Simulation summary

H-terminated Ge(111) (one H per surface Ge atom), etch step (*Ge)GeHF2 + H2O(g) → *GeH + GeHF2(OH)(g) (H2O breaking the last Ge-Ge back bond), simulation cell of 1.25 nm²
functional: transition-state theory on HSE06-D3(BJ)//r2SCAN+rVV10
remark: r2SCAN+rVV10 missed its lab check on barriers
log10 of the rate of crossing the barrier in s⁻¹ (from the gas at 1 Torr, per free site, 25 °C): -23.6
log10 of the rate of crossing the barrier in s⁻¹ (from the gas at 1 Torr, per free site, 250 °C): -12.3
log10 of the rate of crossing the barrier in s⁻¹ (from the gas at 1 Torr, per free site, 600 °C): -6.0
log10 of the rate constant of crossing the barrier in s⁻¹ (from the adsorbed state, 25 °C): -17.9
log10 of the rate constant of crossing the barrier in s⁻¹ (from the adsorbed state, 250 °C): -5.1

α-cristobalite SiO2(101) surface with a single-silanol density of 4.9 nm⁻², reaction O-WCl4* + Si2H6 → O-WHCl3* + SiH2(SiH3)Cl (ligand swap with a co-reactant; following O-H* + WCl5 → O-WCl4* + HCl; the grafted W is bonded to one O and one OH of the surface), A = 1.63 nm² per surface cell
functional: transition-state theory on r2SCAN+rVV10
remark: not checked against measurements; the reference surface relaxed to a lower form
log10 of the rate of crossing the barrier in s⁻¹ (from the gas at 1 Torr, per free site, 100 °C): -6.0
log10 of the rate of crossing the barrier in s⁻¹ (from the gas at 1 Torr, per free site, 200 °C): -4.2
log10 of the rate of crossing the barrier in s⁻¹ (from the gas at 1 Torr, per free site, 300 °C): -2.9
log10 of the rate of crossing the barrier in s⁻¹ (from the gas at 1 Torr, per free site, 400 °C): -2.1
log10 of the rate constant of crossing the barrier in s⁻¹ (from the adsorbed state, 100 °C): 0.3
log10 of the rate constant of crossing the barrier in s⁻¹ (from the adsorbed state, 200 °C): 2.9

bare Si(111), with adatoms and rest atoms (2×2), etch step CH2F2(g) → CH2F (on 1 Si) + F (on 1 Si) (CH2F2 breaking its C-F bond), 1.54 nm² cell
functional: transition-state theory on rev-vdW-DF2//r2SCAN+rVV10
remark: not checked against measurements
log10 of the rate of crossing the barrier in s⁻¹ (from the gas at 1 Torr, per free site, 25 °C): -7.1
log10 of the rate of crossing the barrier in s⁻¹ (from the gas at 1 Torr, per free site, 250 °C): -3.3
log10 of the rate of crossing the barrier in s⁻¹ (from the gas at 1 Torr, per free site, 600 °C): -1.0
log10 of the rate constant of crossing the barrier in s⁻¹ (from the adsorbed state, 25 °C): -0.8
log10 of the rate constant of crossing the barrier in s⁻¹ (from the adsorbed state, 250 °C): 4.4
log10 of the rate constant of crossing the barrier in s⁻¹ (from the adsorbed state, 600 °C): 7.3

GaN(10-10) clean surface, reaction Ga(CH3)3(g) → Ga(CH3)2* + CH3* (dissociative adsorption; Ga(CH3)2 goes to the N atom and CH3 to the B atom) at two bonded surface atoms (bare B and bare N), A = 1.32 nm² per surface cell
functional: transition-state theory on ωB97M-V//r2SCAN+rVV10
remark: r2SCAN+rVV10 missed its lab check on barriers
log10 of the rate of crossing the barrier in s⁻¹ (from the gas at 1 Torr, per free site, 700 °C): 1.3
log10 of the rate of crossing the barrier in s⁻¹ (from the gas at 1 Torr, per free site, 900 °C): 1.0
log10 of the rate of crossing the barrier in s⁻¹ (from the gas at 1 Torr, per free site, 1100 °C): 0.7
log10 of the rate constant of crossing the barrier in s⁻¹ (from the adsorbed state, 700 °C): 7.5
log10 of the rate constant of crossing the barrier in s⁻¹ (from the adsorbed state, 900 °C): 8.4
log10 of the rate constant of crossing the barrier in s⁻¹ (from the adsorbed state, 1100 °C): 8.9

AlN(10-10), with one NH2 on each top Al and one H on each top N, reaction N-AlMeCl* + H → N-AlCl* + CH4 (ligand's removal by a hydrogen atom; following N-H* + AlMe2Cl → N-AlMeCl* + CH4; the grafted Al is bonded to one N and one NH2 of the surface), 0.93 nm² cell
functional: transition-state theory on HSE06-D3(BJ)//r2SCAN+rVV10
remark: not checked against measurements
log10 of the rate of crossing the barrier in s⁻¹ (from the gas at 1 Torr, per free site, 100 °C): -6.1
log10 of the rate of crossing the barrier in s⁻¹ (from the gas at 1 Torr, per free site, 200 °C): -3.7
log10 of the rate of crossing the barrier in s⁻¹ (from the gas at 1 Torr, per free site, 300 °C): -2.1
log10 of the rate of crossing the barrier in s⁻¹ (from the gas at 1 Torr, per free site, 400 °C): -1.0

hydroxylated rutile-SnO2(110) carrying 4.7 terminal OH nm⁻² and 4.7 bridging OH nm⁻², reaction O-H* + WF6 → O-WF5* + HF (first ligand exchange), A = 1.29 nm² per surface cell
functional: transition-state theory on RPBE//r2SCAN+rVV10
remark: r2SCAN+rVV10 missed its lab check on barriers; sensitive to the slab's thickness; this method's largest rise lies between other states
log10 of the rate of crossing the barrier in s⁻¹ (from the gas at 1 Torr, per free site, 100 °C): -9.1
log10 of the rate of crossing the barrier in s⁻¹ (from the gas at 1 Torr, per free site, 200 °C): -7.0
log10 of the rate of crossing the barrier in s⁻¹ (from the gas at 1 Torr, per free site, 300 °C): -5.6
log10 of the rate of crossing the barrier in s⁻¹ (from the gas at 1 Torr, per free site, 400 °C): -4.6

β-Si3N4(10-10) with surface group densities of 4.5 nm⁻² for NH2 and 4.5 nm⁻² for NH, etch step (*N)2Si(OH)2 + H2O(g) → (*N)Si(OH)3 + *NH (H2O breaking the Si-N back bond; once the site has reacted with 1 H2O), simulation cell of 1.32 nm²
functional: transition-state theory on HSE06-D3(BJ)//r2SCAN+rVV10 with a CCSD(T) cluster correction
remark: r2SCAN+rVV10 missed its lab check on barriers; a lower path may exist
log10 of the rate of crossing the barrier in s⁻¹ (from the gas at 1 Torr, per free site, 25 °C): -29.9
log10 of the rate of crossing the barrier in s⁻¹ (from the gas at 1 Torr, per free site, 250 °C): -16.3
log10 of the rate of crossing the barrier in s⁻¹ (from the gas at 1 Torr, per free site, 600 °C): -8.9
log10 of the rate constant of crossing the barrier in s⁻¹ (from the adsorbed state, 25 °C): -29.0
log10 of the rate constant of crossing the barrier in s⁻¹ (from the adsorbed state, 250 °C): -11.5
log10 of the rate constant of crossing the barrier in s⁻¹ (from the adsorbed state, 600 °C): -2.2

bare (1-102)-oriented α-Al2O3 surface, etch step CH3Cl(g) → CH3 (on 1 O) + Cl (on 1 Al) (CH3Cl breaking its C-Cl bond), simulation cell of 1.22 nm²
functional: transition-state theory on r2SCAN+rVV10
remark: not checked against measurements
log10 of the rate of crossing the barrier in s⁻¹ (from the gas at 1 Torr, per free site, 250 °C): -6.0
log10 of the rate of crossing the barrier in s⁻¹ (from the gas at 1 Torr, per free site, 600 °C): -2.7
log10 of the rate constant of crossing the barrier in s⁻¹ (from the adsorbed state, 25 °C): -13.8
log10 of the rate constant of crossing the barrier in s⁻¹ (from the adsorbed state, 250 °C): -2.5
log10 of the rate constant of crossing the barrier in s⁻¹ (from the adsorbed state, 600 °C): 3.5

bare Si0.5Ge0.5(100) with buckled dimers (p(2×2)), etch step CH3F(g) → CH3 (on 1 Ge) + F (on 1 Si) (CH3F breaking its C-F bond), simulation cell of 1.22 nm²
functional: transition-state theory on HSE06-D3(BJ)//r2SCAN+rVV10
remark: not checked against measurements; one random arrangement of the alloy
log10 of the rate of crossing the barrier in s⁻¹ (from the gas at 1 Torr, per free site, 25 °C): 2.0
log10 of the rate of crossing the barrier in s⁻¹ (from the gas at 1 Torr, per free site, 250 °C): 2.1
log10 of the rate of crossing the barrier in s⁻¹ (from the gas at 1 Torr, per free site, 600 °C): 2.4
log10 of the rate constant of crossing the barrier in s⁻¹ (from the adsorbed state, 25 °C): 7.5
log10 of the rate constant of crossing the barrier in s⁻¹ (from the adsorbed state, 250 °C): 9.6
log10 of the rate constant of crossing the barrier in s⁻¹ (from the adsorbed state, 600 °C): 10.8

fluorinated anatase TiO2(001), with 4.7 terminal F per nm², etch step HCl(g) → Cl (on 1 Ti) + H (on 1 O), with the surface's Ti-F formed (HCl splitting its H-Cl bond, starting over Ti and O), 1.28 nm² cell
functional: transition-state theory on r2SCAN+rVV10
remark: not checked against measurements
log10 of the rate of crossing the barrier in s⁻¹ (from the gas at 1 Torr, per free site, 250 °C): 4.2
log10 of the rate of crossing the barrier in s⁻¹ (from the gas at 1 Torr, per free site, 600 °C): 3.9
log10 of the rate constant of crossing the barrier in s⁻¹ (from the adsorbed state, 25 °C): 10.8
log10 of the rate constant of crossing the barrier in s⁻¹ (from the adsorbed state, 250 °C): 11.7
log10 of the rate constant of crossing the barrier in s⁻¹ (from the adsorbed state, 600 °C): 12.1

bare MgO(100), etch step CF4(g) → CF3 (on 1 Mg and 1 O) + F (on 1 Mg), with the surface's Mg-O parted (CF4 breaking its C-F bond), 1.41 nm² cell
functional: transition-state theory on rev-vdW-DF2//r2SCAN+rVV10
remark: not checked against measurements; a lower path may exist
log10 of the rate of crossing the barrier in s⁻¹ (from the gas at 1 Torr, per free site, 25 °C): -31.1
log10 of the rate of crossing the barrier in s⁻¹ (from the gas at 1 Torr, per free site, 250 °C): -17.0
log10 of the rate of crossing the barrier in s⁻¹ (from the gas at 1 Torr, per free site, 600 °C): -9.3
log10 of the rate constant of crossing the barrier in s⁻¹ (from the adsorbed state, 25 °C): -22.8
log10 of the rate constant of crossing the barrier in s⁻¹ (from the adsorbed state, 250 °C): -8.0

adsorbate-free InP(110), etch step CF3I(g) → CF3 (on 1 In) + I (on 1 P) (CF3I breaking its C-I bond), surface area of 1.47 nm² per cell
functional: transition-state theory on HSE06-D3(BJ)//r2SCAN+rVV10
remark: not checked against measurements
log10 of the rate of crossing the barrier in s⁻¹ (from the gas at 1 Torr, per free site, 250 °C): -1.8
log10 of the rate of crossing the barrier in s⁻¹ (from the gas at 1 Torr, per free site, 600 °C): -0.2
log10 of the rate constant of crossing the barrier in s⁻¹ (from the adsorbed state, 25 °C): -4.9
log10 of the rate constant of crossing the barrier in s⁻¹ (from the adsorbed state, 250 °C): 2.6
log10 of the rate constant of crossing the barrier in s⁻¹ (from the adsorbed state, 600 °C): 6.6

otherwise clean GaAs(111)A-(2×2), reaction H2(g) + Cl* → H* + HCl(g) (exchange with a surface group; the molecule's H atom bonds to the surface group's Cl atom, and the rest of the molecule stays on the surface) at a surface Ga atom, neighbouring As capped by H, 1.66 nm² simulation cell
functional: transition-state theory on rev-vdW-DF2//r2SCAN+rVV10
remark: not checked against measurements; the products lie above the transition state; this method's largest rise lies between other states
log10 of the rate of crossing the barrier in s⁻¹ (from the gas at 1 Torr, per free site, 400 °C): -0.1
log10 of the rate of crossing the barrier in s⁻¹ (from the gas at 1 Torr, per free site, 550 °C): 1.0
log10 of the rate of crossing the barrier in s⁻¹ (from the gas at 1 Torr, per free site, 700 °C): 1.7

bare Ir(111), reaction WF6 → WF5* + F* (dissociative adsorption), 1.02 nm² cell
functional: transition-state theory on r2SCAN+rVV10
remark: this method missed its lab check on barriers; the saddle may be that of another motion
log10 of the rate of crossing the barrier in s⁻¹ (from the gas at 1 Torr, per free site, 100 °C): -0.5
log10 of the rate of crossing the barrier in s⁻¹ (from the gas at 1 Torr, per free site, 200 °C): -0.1
log10 of the rate of crossing the barrier in s⁻¹ (from the gas at 1 Torr, per free site, 300 °C): 0.1
log10 of the rate of crossing the barrier in s⁻¹ (from the gas at 1 Torr, per free site, 400 °C): 0.4
log10 of the rate constant of crossing the barrier in s⁻¹ (from the adsorbed state, 100 °C): 4.7
log10 of the rate constant of crossing the barrier in s⁻¹ (from the adsorbed state, 200 °C): 6.1

hydroxylated hexagonal La2O3(0001), with 10.0 OH per nm², reaction O-TaCl4* + H2O → O-TaCl3(OH)* + HCl (co-reactant's ligand exchange; following O-H* + TaCl5 → O-TaCl4* + HCl; the grafted Ta is bonded to two O of the surface; one surface proton has also moved), 1.20 nm² cell
functional: transition-state theory on HSE06-D3(BJ)//r2SCAN+rVV10
remark: r2SCAN+rVV10 missed its lab check on barriers; a lower path may exist; the products lie above the transition state; the saddle may be that of another motion
log10 of the rate of crossing the barrier in s⁻¹ (from the gas at 1 Torr, per free site, 100 °C): 1.1
log10 of the rate of crossing the barrier in s⁻¹ (from the gas at 1 Torr, per free site, 200 °C): 1.4
log10 of the rate of crossing the barrier in s⁻¹ (from the gas at 1 Torr, per free site, 300 °C): 1.6
log10 of the rate of crossing the barrier in s⁻¹ (from the gas at 1 Torr, per free site, 400 °C): 1.8
log10 of the rate constant of crossing the barrier in s⁻¹ (from the adsorbed state, 100 °C): 4.6
log10 of the rate constant of crossing the barrier in s⁻¹ (from the adsorbed state, 200 °C): 6.6

uncovered monoclinic HfO2 (001), etch step CF3I(g) → CF3 (on 1 O) + I (on 2 Hf), with the surface's O-Hf and Hf-O formed, and O-Hf and Hf-O parted (CF3I breaking its C-I bond), surface area of 1.06 nm² per cell
functional: transition-state theory on r2SCAN+rVV10
remark: not checked against measurements; the surface is metastable, as it has a lower form
log10 of the rate of crossing the barrier in s⁻¹ (from the gas at 1 Torr, per free site, 250 °C): -7.5
log10 of the rate of crossing the barrier in s⁻¹ (from the gas at 1 Torr, per free site, 600 °C): -3.9
log10 of the rate constant of crossing the barrier in s⁻¹ (from the adsorbed state, 25 °C): -14.6
log10 of the rate constant of crossing the barrier in s⁻¹ (from the adsorbed state, 250 °C): -3.0
log10 of the rate constant of crossing the barrier in s⁻¹ (from the adsorbed state, 600 °C): 3.1

otherwise unpassivated InN(11-20) surface, reaction NH3(g) + CH3* → NH2* + CH4(g) (exchange with a surface group; the molecule's H atom bonds to the surface group's C atom, and the rest of the molecule stays on the surface) at a surface In atom, neighbouring N capped by H, 1.40 nm² simulation cell
functional: transition-state theory on rev-vdW-DF2//r2SCAN+rVV10
remark: not checked against measurements
log10 of the rate of crossing the barrier in s⁻¹ (from the gas at 1 Torr, per free site, 400 °C): 0.1
log10 of the rate of crossing the barrier in s⁻¹ (from the gas at 1 Torr, per free site, 550 °C): 0.4
log10 of the rate of crossing the barrier in s⁻¹ (from the gas at 1 Torr, per free site, 700 °C): 0.7
log10 of the rate constant of crossing the barrier in s⁻¹ (from the adsorbed state, 400 °C): 1.3
log10 of the rate constant of crossing the barrier in s⁻¹ (from the adsorbed state, 550 °C): 3.4
log10 of the rate constant of crossing the barrier in s⁻¹ (from the adsorbed state, 700 °C): 4.8